Calculated properties

Formula & Symmetry & Method & E$_{form}$ [eV per atom] \\
\hline
Be$_{19}$B$_{2}$C$_{9}$ & No. 160 & r²SCANh & -0.26 \\